DFT results

DFT (r2SCAN) run on trigonal MgS2Zn (P3m1), at 300 K finished: lattice thermal conductivity along the a axis = 19 W/(m·K), b-direction phonon thermal conductivity k_ph = 19 W/(m·K), c-axis lattice thermal conductivity = 15 W/(m·K)
r2SCAN+rVV10 and r2SCAN run on orthorhombic AlInSe3 (Cmc2_1) finished: elastic tensor component C11 = 97.9 GPa, elastic tensor component C12 = 18.5 GPa, elastic tensor component C13 = 26.9 GPa, elastic tensor component C22 = 35.5 GPa, elastic tensor component C23 = 10.8 GPa, elastic tensor component C33 = 107 GPa
r2SCAN+SOC run on monoclinic BaP2 (P2_1/c), conduction-band electrons (remark: The undoped crystal's own electrons and holes change the coefficient by 10 μV/K or more up to 10¹⁹ per cm³ at 900 K, and the second set's often at heavier doping and lower temperature too. Those values hang on the gap, and on giving electrons and holes the same relaxation time. r2SCAN usually makes a gap too narrow. HSE06 gives these bands a gap of 1.12 eV) finished: thermopower S with 1e+18 carriers/cm³ at 600 K = -518 μV/K, thermopower S with 1e+19 carriers/cm³ at 600 K = -324 μV/K, thermopower S with 1e+20 carriers/cm³ at 600 K = -149 μV/K, thermopower S with 1e+21 carriers/cm³ at 600 K = -73 μV/K
HSE06+SOC run on rhombohedral N2ScY (R-3m) finished: intrinsic σ/τ along the a axis at 600 K = 0.00079 ×10¹⁸ per Ω m s, intrinsic σ/τ along the a axis at 900 K = 0.033 ×10¹⁸ per Ω m s, undoped electrical conductivity over relaxation time along the c axis at 600 K = 0.00080 ×10¹⁸ per Ω m s, undoped electrical conductivity over relaxation time along the c axis at 900 K = 0.033 ×10¹⁸ per Ω m s